Computed values

Q: What does r2SCAN give for BaPd₂Zn₃ (Cmcm)?
A: The ρ is 7.59 g/cm³, the formation energy with respect to competing phases is -5 meV/atom, the atomization energy per atom is 2.97 eV/atom and the Fermi-level density of states is 0.50 per eV per atom.